ωB97M-V/SMD//B3LYP-D4 predicts that HF$_{2}$⁻-mediated Mo–O bond scission in the MoO$_{3}$ model cluster MoO$_{2}$(OH)-OMoO$_{2}$OH in water (3 added explicit waters, c(etchant) = 1 mol/L, via initial addition of the new group to the metal) (remark: this method missed its lab check; includes the metal's uptake of water; the metal may hold too few waters; forms with a further bridge, which can be much lower, were left out) has a ΔG of the reactant complex vs. separated reactants (25 °C) of -17.2 kJ/mol, a ΔG for forming the first intermediate, with the bond unbroken and a new non-water ligand on the metal, from the separate reactants at 25 °C of -26.8 kJ/mol and a ΔG‡ for Mo-O bond cleavage via TS3 measured from the separated reactants at 25 °C of -17.6 kJ/mol. DFT-r2SCAN predicts that the Cu-C pair (Cu on Co's site and interstitial C) in Co (space group Fm-3m) (108-site supercell, 1.93 Å apart, sharing 4 host neighbours, C beside 5 Co) (remark: not checked against measurements; r2SCAN overstates cobalt's moment) has a pair binding energy (positive when binding is favorable) of -0.012 eV. r²SCAN on HSE06 geometries gives Rh substituting for Si in β-silicon nitride (charge -1, spin 1, about C1 symmetry, nucleus: Si with 4 N at 1.66 to 1.75 Å, 3.07 Å from the atom with the most spin) a site spin magnetisation (Voronoi-cell integration) of 0.012 electrons. PBEsol on HSE06 geometries predicts that Ga on Ge's site in rutile GeO2 (space group P42/mnm) (charge 0, spin 1/2, about Cs symmetry, nucleus: Ge with 6 O at 1.83 to 1.97 Å, 1.97 Å from the atom with the most spin) (remark: the isotropic part lacks core polarization) has an isotropic hyperfine coupling A$_{iso}$ of the ⁷³Ge nucleus of 5.89 MHz and an anisotropic ⁷³Ge hyperfine coupling constant b (A∥ = a + 2b) of 0.12 MHz. DFT-HSE06 predicts that N on O's site with added F near the interface of amorphous Al2O3 on amorphous InGaZnO4 (0.2 Å into the amorphous InGaZnO4 from interface 1) (remark: one site in one model; its depth differs with its charge; this method missed its lab check) has an isotropic N-14 hyperfine coupling constant of the atom with the largest spin density, charge state +3 of 41.8 MHz. DFT-PBEsol gives the tetragonal polymorph of Hf$_{0.5}$Zr$_{0.5}$O$_{2}$ (P42/nmc) with 3.12% of its cation sites taken by Ga and 3.12% by P (unstressed, disorder represented by a single Hf$_{15}$Zr$_{15}$GaPO$_{64}$ quasirandom cell) (remark: the same calculation in r2SCAN+rVV10 missed its lab check; the tetragonal cell is distorted, and is tetragonal only on average; linear only in small fields) an average low-frequency dielectric constant at constant strain of 40.6, a smallest principal static relative permittivity, strain-clamped of 23.5, an intermediate principal static dielectric constant (strain-clamped) of 46.8 and a highest principal static k value at fixed strain of 51.3. r²SCAN+rVV10 predicts that wurtzite ZnO with Co on 8.33% of the cation sites (stress-free, one quasi-random Zn44Co4O48 cell, lowest unconstrained path found for polarization reversal in 48 formula units) has a volume per cation at the transition state of 23.89 Å^3 and a (c/a)_TS of 1.601. optB88-vdW//rev-vdW-DF2 predicts that the reaction CH2CC* → CH2* + C2* on Al-terminated Ni2Al3(10-11) (remark: not checked against measurements) has a ΔE$_{r}$ (each adsorbed species calculated separately) of 0.14 eV. r²SCAN molecular dynamics predicts that one impact of a neutral 5 eV H atom on reconstructed a-Al$_{2}$O$_{3}$ surface with F (θ = 0° from the surface normal, impact parameter b = 1.32 Å (F, height 0.7 Å) and 1.45 Å (Al, depth 0.5 Å), T$_{slab}$ = 0 K, depth = 0 at the topmost host atom, negative above) (remark: one trajectory, not a mean; a learned potential made the glass) has a slab kinetic energy at 0.3 fs of 0.00 eV, a slab kinetic energy at 2.3 fs of 0.00 eV, a slab kinetic energy at 4.4 fs of 0.00 eV, a slab kinetic energy at 6.4 fs of 0.00 eV, a slab kinetic energy at 8.6 fs of 0.02 eV and a slab kinetic energy at 10.8 fs of 0.05 eV. r²SCAN on HSE06 geometries gives Ca on Hf's site next to Ta on Hf's site in monoclinic HfO2 (space group P21/c) (charge -2, spin 1/2, about C1 symmetry, nucleus: O with 3 Hf at 2.09 to 2.29 Å and 1 Ta at 2.26 Å, 2.26 Å from the atom with the most spin) (remark: in a test radical the isotropic part was over 25% off the all-electron value) a ¹⁷O Fermi contact term of -3.51 MHz and a ¹⁷O dipolar hyperfine coupling T (A∥ = a$_{iso}$ + 2T) of -3.69 MHz. optB86b-vdW on r²SCAN geometries predicts that Fe substituting for Si in titanium monosilicide (TiSi) (space group Pnma) has a Fe site moment, m(Fe) of 0.96 Bohr magnetons. DFT-r2SCAN gives an In atom (bonded to 6 O; 3.56 Å from the defect) at interstitial H (charge +1; as a hydroxyl; nearest metals Zn at 2.5 Å, In at 2.7 Å, In at 2.8 Å, In at 2.8 Å and In at 3.4 Å) in amorphous phase of In-Ga-Zn-O with 10:1:1 cation stoichiometry (remark: not checked against measurements; a learned potential made the glass; without the cell's charged background, about 0.2 eV higher per unit of positive charge; with the core hole its sign may differ) an In 1s binding energy shift without final-state effects, relative to the In average in the defect-free film of -0.22 eV and an initial-state ΔBE(In 1s) vs. the same atom without the defect of -0.10 eV. PBEsol ΔSCF on r²SCAN+rVV10 geometries gives a W atom (in F3W; bonded to 3 F, and to 2 W of the surface) of the adsorbed product of the step WF4* → WF3* + F* (earlier: WF6 dissociates at its bond to F, then the fragment gives F to the face) on uncovered (110) face of tungsten (surface coverage 0.88 nm⁻²) (remark: not checked against measurements; the product may have lower forms; less sure for a transition metal in a compound) a W 4f7/2 BE shift from W with 6 bonded F neighbors in WF$_{6}$ vapor (WF of the adsorbate-free surface added) of -8.35 eV. rev-vdW-DF2 gives cleavage of COOH* into CO$_{2}$* + H* on a D0₂₃ ZrAl$_{3}$(110) slab terminated by Al an O-H separation at the saddle point for the dissociating bond of 1.41 Å, an imaginary frequency of the transition state (magnitude, rigid slab) of 1375 cm^-1, a net QTAIM charge on the adsorbate in the transition state of -1.67 e and a zero-point vibrational energy correction to the forward reaction barrier of -0.23 eV. PBEsol ΔSCF on r²SCAN+rVV10 geometries predicts that a Si atom (in a molecule with no bond to the surface; bonded to 3 Cl and Si; one of 2 alike) of intact adsorbed Si2Cl6 on uncovered (111) face of iridium (surface coverage 0.98 nm⁻²) (remark: its lab check passed, but had no case like this; at best metastable, as a reacted form is lower; a charge-transfer final state, so the main line may lie higher) has a binding energy of the Si 2p3/2 photoemission line (zero at the Fermi level, calibrated using one measured line) of 102.41 eV. harmonic transition-state theory on optB88-vdW//rev-vdW-DF2 gives the reaction CH3OH* → CH3O* + H* on Ru(0001) precovered with 3.1 Me-amd per nm² (1.59 nm² cell, Me-amd: N,N'-dimethylacetamidinate) (remark: the same calculation in rev-vdW-DF2 missed its lab check on clean surfaces' barriers) a log10 k$_{f}$(200 °C) in s⁻¹ of 4.6, a log10 k$_{f}$(300 °C) in s⁻¹ of 5.7, a log10 k$_{f}$(400 °C) in s⁻¹ of 6.4, a log10 of the site-normalized backward rate constant in s⁻¹ at unit coverages, 300 °C of 4.4 and a log10 of the reactive sticking coefficient at 300 °C, neglecting site blocking by the layer of -6.6. rev-vdW-DF2 gives the reaction Co(iPr-dad)2* → Co(CH3CH(CH3)NCHCNCH(CH3)CH3)(iPr-dad)* + H* on Co/Si-terminated CoSi(100) precovered with 10.2 H per nm² (1.56 nm² cell, iPr-dad: 1,4-diisopropyl-1,4-diazabutadiene) a C-H separation at the saddle point for the dissociating bond of 1.73 Å, an imaginary frequency of the transition state (magnitude, rigid slab) of 602 cm^-1, a net QTAIM charge on the adsorbate in the transition state of 0.15 e and a zero-point vibrational energy correction to the forward reaction barrier of -0.17 eV. transition-state theory with Eckart tunneling on r²SCAN-D4//ωB97X-D3(BJ) gives the gas-phase protolysis TaH3Cp2 + HCOOH → TaH2(HCOO)Cp2 + H2 (remark: the same calculation in ωB97M-V missed its lab check on rates) a common logarithm of the high-pressure limiting rate coefficient in cm³ molecule⁻¹ s⁻¹ at 100 °C of -25.1, a common logarithm of the high-pressure limiting rate coefficient in cm³ molecule⁻¹ s⁻¹ at 200 °C of -22.9, a common logarithm of the high-pressure limiting rate coefficient in cm³ molecule⁻¹ s⁻¹ at 300 °C of -21.4 and a common logarithm of the high-pressure limiting rate coefficient in cm³ molecule⁻¹ s⁻¹ at 400 °C of -20.3. LAK on r²SCAN geometries gives an In atom (bonded to 4 O; 3.41 Å from the defect) at interstitial H (charge -1; as H on metal; nearest metals In at 1.7 Å, Ga at 2.6 Å, In at 2.8 Å, In at 3.0 Å and In at 3.4 Å) in amorphous In-Ga oxide (In:Ga = 2:1) (remark: such values missed their lab check, which had only other elements; a learned potential made the glass; usually not the lowest form at this charge; includes a lasting rearrangement of the glass) a ¹¹⁵In C_Q of -187 MHz. DFT-r2SCAN gives the complex formed by a monovacancy and Li at an interstitial site in germanium (Ge) (μ$_{tot}$(q = -2) = 1 μB, μ$_{tot}$(q = -3) = 0 μB) (remark: less sure for a partly filled level; depends on the cell's size; this method missed its lab check) a (2-/3-) level relative to the valence band maximum of 0.38 eV and a (2-/3-) level's depth below the conduction band minimum of 0.07 eV. RPBE//rev-vdW-DF2 predicts that CH$_{2}$CH$_{2}$OH on the (110) surface of molybdenum precovered with 10.7 oxygen atoms per nm² (cell cross-section 1.12 nm^2) (remark: the same calculation in rev-vdW-DF2 missed its lab check on clean surfaces; the layer rearranges into a lower form than its reference; the layer has a lower arrangement that the search missed) has a formation energy (gas-phase references: CH$_{4}$, H$_{2}$O, H$_{2}$) of 2.54 eV and a change in adsorption energy relative to the clean surface (positive = weaker binding) of 0.35 eV. HISS predicts that a regular Si–Si bond with an extra H near the interface of SiO$_{2}$ on Si$_{0.5}$Ge$_{0.5}$(001) at its own relaxed lattice constant (Si$_{0.5}$Ge$_{0.5}$ side of interface 2, d = 0.7 Å) (remark: one site in one model; the passivant doesn't stay bonded at the defect; not checked against measurements) has an energy released on binding a free H atom with the Fermi level at the bottom of the Si$_{0.5}$Ge$_{0.5}$ conduction band of 1.54 eV. DFT-PBEsol gives an isolated Os adatom on Pd(100) (remark: the adatom is metastable, as it's lower once it enters or rearranges the surface) an energy change on swapping places with a surface atom of -1.431 eV. DFT-r2SCAN predicts that interstitial O at the Σ3 (111)[1-10] symmetric tilt grain boundary in CsCl-type RuAl (one solute atom per 0.62 nm²) (remark: not checked against measurements; the fracture surfaces are metastable; the host has moments that may be an artifact) has a free-surface minus interface segregation energy per solute atom (Rice-Wang, negative = embrittling), with the most stable site on either fracture surface of -1.95 eV, a segregation-induced change in ideal work of fracture per unit area, solute at its most stable site on either fracture surface of -0.51 J m-2 and an E$_{seg}$^FS (interstitial in bulk RuAl → lowest-energy site on either fracture surface, negative = bound) of -2.57 eV.